First-principles data

Calculations on C₁₃H₁₆N₂O₉ in P2₁ with HSE06 hybrid DFT yield a calculated band gap of 4.8 eV.
Calculations on Bi3ScCr2O12 in C2/c with HSE06 hybrid DFT yield a calculated band gap of 2.9 eV.
With HSE06 hybrid DFT, we obtain for SrSnSe₂ in P2₁/c a calculated band gap of 1.5 eV.
Calculations on PdSb₂O₆ in P3̄1m with r2SCAN meta-GGA yield a calculated band gap of 1.9 eV.
Calculations on Cs₃P₆N₁₁ in P4₁32 with HSE06 hybrid DFT yield a calculated band gap of 5.5 eV.
Calculations on scheelite-type NH₄TcO₄ with r²SCAN+rVV10 yield a calculated band gap of 3.8 eV.
Calculations on Ba₃Fe₂HfO₉ in P3̄m1 with HSE06 hybrid DFT yield a calculated band gap of 0.0 eV.
With HSE06 hybrid DFT, we obtain for RaNiF4 in Cmc21 a calculated band gap of 6.1 eV.
Calculations on Tl₂CeBr₆ in R3̄ with HSE06 hybrid DFT yield a calculated band gap of 2.4 eV.
With HSE06 hybrid DFT, we obtain for Rb₃Sr₂BiO₆ in C2/m a calculated band gap of 3.0 eV.
With r2SCAN meta-GGA, we obtain for PdBiSb in P2₁3 a calculated band gap of 0.0 eV.
With r2SCAN meta-GGA, we obtain for Y₂Pd₅Ga₄ in Fmmm a calculated band gap of 0.0 eV.
Calculations on OsIBr₃ in Cc with HSE06 hybrid DFT yield a calculated band gap of 0.9 eV.
Calculations on TlAgCuBr₃ in P2₁/m with HSE06 hybrid DFT yield a calculated band gap of 3.2 eV.
With GW (G0W0 from r²SCAN), we obtain for SrMg(CO3)2 in R-3 a calculated band gap of 9.0 eV.
Calculations on LaAg₂Zn₄ in I4/mmm with r2SCAN meta-GGA yield a calculated band gap of 0.0 eV.
With r²SCAN+U, we obtain for ordered K₀.₂₅Li₀.₇₅MnF₃ in Im3̄ a calculated band gap of 4.3 eV.
Calculations on ordered Rb₂Ge₀.₅Si₀.₅S₃ in Cm with HSE06 hybrid DFT yield a calculated band gap of 3.5 eV.
Calculations on Li3Ca2PaSe6 in C2/m with HSE06 hybrid DFT yield a calculated band gap of 2.8 eV.
With r²SCAN+rVV10, we obtain for CaLaAsS in R3m a calculated band gap of 0.9 eV.
With r2SCAN meta-GGA, we obtain for Hf₄IrBi₂ in I4/mcm a calculated band gap of 0.0 eV.
Calculations on C₁₂H₂₂N₄O₂ in Fdd2 with HSE06 hybrid DFT yield a calculated band gap of 4.0 eV.
Calculations on Ag₃Mg₂(PO₄)₃ in C2/c with HSE06 hybrid DFT yield a calculated band gap of 1.1 eV.
Calculations on Mg₈Pd₂Au in Immm with r2SCAN meta-GGA yield a calculated band gap of 0.0 eV.
Calculations on marcasite-type RuAs2 in Pnnm with HSE06 hybrid DFT yield a calculated band gap of 0.9 eV. In experiments on it, the band gap is 0.8 eV.
Calculations on NaNiPuSe₃ in Cmcm with HSE06 hybrid DFT yield a calculated band gap of 0.1 eV.
With r2SCAN meta-GGA, we obtain for CrMn₂AlC in P4/mmm a calculated band gap of 0.0 eV.
Calculations on Na2LiCrF6 in P21/c with HSE06 hybrid DFT yield a calculated band gap of 5.9 eV.
Calculations on Cu2PuS3 in P21/m with r²SCAN+rVV10 yield a calculated band gap of 0.0 eV.
Calculations on Li(H2Se)(SeH) in C2/m with HSE06 hybrid DFT yield a calculated band gap of 4.2 eV.
With HSE06 hybrid DFT, we obtain for Y₇PdSe₅ in Cmcm a calculated band gap of 0.0 eV.
With HSE06 hybrid DFT, we obtain for GdTiSbO₆ in P312 a calculated band gap of 4.6 eV.